## TbRuAsO (space group P4/nmm)
DFT-r2SCAN results
shear modulus G: 53 GPa
Young modulus: 138 GPa

## triclinic copper tungstate
DFT-r2SCAN results
incompressibility: 118 GPa
measured: bulk modulus = 139 GPa

## SnIn4Ni18MgN6 (space group C2/m)
DFT-r2SCAN results
total magnetic moment per atom: 0.00 μB/atom

## HfTl2O3 (space group Pnma)
DFT-r2SCAN results
E_form: -2.23 eV atom⁻¹

## AuTa3 (space group R-3m)
DFT-r2SCAN results
shear modulus G: 61 GPa
Young modulus: 167 GPa

## Mg3Zn15Ge2F40 (space group P1)
DFT-HSE06 results
E_form: -2.61 eV atom⁻¹

## SrRh (space group I41/amd)
DFT-r2SCAN results
E_form: -0.23 eV atom⁻¹

## CuSrC (space group P-3m1)
DFT-r2SCAN results
volume per atom: 22.0 Å3/atom

## CeGdO3F (space group Cmme)
DFT-r2SCAN results
shear modulus G: 69 GPa
Young modulus: 182 GPa

## Ta2SnC (space group P63/mmc)
DFT-r2SCAN results
incompressibility: 187 GPa

## Al6Mn7B28 (space group P6/m)
DFT-r2SCAN results
density ρ: 4.04 g/cm^3
energy relative to competing phases: 53 meV/atom
cohesive energy (E_coh): 5.46 eV atom⁻¹
D(EF): 0.18 per eV per atom

## Pt7RhO15F (space group R3)
B3LYP results
density ρ: 11.73 g/cm^3